* monoclinic lithium beryllium iodide (Li3Be2I7) (C2/m): r2SCAN+rVV10 ρ 4.18 g/cc, formation energy with respect to competing phases 42 meV per atom, E_coh 2.87 eV/atom
* LuZn3Sn (I4mm): GGA-PBE average volume per atom 19.8 A^3/atom
* orthorhombic boron trioxide (Fdd2): r²SCAN static k value 3.9; vs measured: B2O3 (amorphous): static permittivity 3.2 (trace sodium oxide impurity)
* KBr3 (R-3m): HSE calculated direct gap Eg^dir 3.26 eV
* Ca4PtN3 (Amm2): r2SCAN+rVV10 calculated E_gap 0.00 eV
* monoclinic nickel diphosphide: HSE calculated direct gap Eg^dir 1.50 eV; vs measured: optical gap 0.73 eV (298 K)
* hexagonal W2Se3S (P-6m2): r2SCAN, averaged at 300 K avg. mh* 0.77 m0
* rhombohedral BaTl2Te2O8 (R-3m): GGA-PBE electron effective mass in the lightest direction 0.31 m0, largest principal value of the conduction-band effective mass tensor 0.63 m0, electron effective mass for density of states calculations 0.48 m0, interband spacing to the next-higher band at the electron band edge 0.82 eV, smallest splitting between the lowest and next conduction bands near the conduction band minimum 0.73 eV, mh* along the lightest direction 3.25 m0
* orthorhombic sodium indium aluminum telluride (NaIn2AlTe4) (I222), start: r²SCAN: GW (G0W0 from r2SCAN) calculated E_gap 2.10 eV
* PbBi2Po2Te2 (R-3m): r2SCAN+rVV10 net magnetic moment μ 0.00 μB per atom
* orthorhombic strontium mercury arsenide (Sr2HgAs2) (Pmmn): r2SCAN+rVV10 net magnetic moment μ 0.00 μB per atom
* orthorhombic stannous sulfate (Pnma): HSE heat of formation -1.39 eV/atom; vs measured: formation enthalpy -887 kJ/mol (298.15 K)
* monoclinic barium metaphosphate (P2_1/c): r2SCAN+rVV10 heat of formation -2.78 eV/atom
* rhombohedral barium copper silicide (BaCu2Si) (R-3m): GGA-PBEsol ρ 5.90 g/cc, DOS at the Fermi level 0.50 per eV per atom
* rhombohedral V2HO (R-3m): r²SCAN heat of formation -1.17 eV/atom
* NaLiN2O6 (P2/c), element: Li: a learned potential, harmonic, on a structure that the potential relaxed and DFT didn't wavenumber of the lowest-lying q = 0 optical phonon computed with an ML potential (negative for an unstable mode) -40 cm-1, maximum phonon frequency at Γ from a machine-learned interatomic potential (no NAC) 1490 cm-1, lowest cell-doubling zone-boundary phonon frequency (MLIP, imaginary modes shown as negative) -37 cm-1, imaginary soft-mode frequency from an ML potential (most negative value, 0 if none) -40 cm-1, phonon ω_max (MLIP) 1540 cm-1
* trigonal Li5Pb intermetallic (P-3m1): r²SCAN transport spin polarization (negative if minority spins dominate) 0.0 %, minimum plasma frequency over all directions 4.52 eV, plasma frequency maximized over polarization directions 4.59 eV, ρλ figure of merit 15.3 10⁻¹⁶ Ω m², resistivity–mean free path product along the most favorable axis 15.1 10⁻¹⁶ Ω m², product of bulk resistivity and mean free path along the least favourable axis 15.3 10⁻¹⁶ Ω m²
* cubic LiGa intermetallic (Pm-3m): r²SCAN net magnetic moment μ 0.00 μB per atom
* rhombohedral Hg3S3O4 (R3m): rev-vdW-DF2 average volume per atom 27.8 A^3/atom
* monoclinic calcium metagermanate (C2/c): r2SCAN+rVV10 net magnetic moment μ 0.00 μB per atom
* hexagonal lithium iridium nitride (Li2IrN) (P6/mmm): r²SCAN calculated E_gap 0.00 eV
* rhombohedral hafnium ruthenium arsenide (Hf2Ru3As2) (R3m): r2SCAN+rVV10 average volume per atom 16.3 A^3/atom
* Cs3Tl(TeO3)2 (P-3): HSE06 with spin-orbit coupling valley splitting Δv of the valence band edge at the HSE06 level 0.000 meV
* LiMg2Ag (Fm-3m), element: Ag: PBEsol, harmonic single-axis r.m.s. vibration amplitude of silver at 298 K calculated with the PBEsol functional 0.113 Å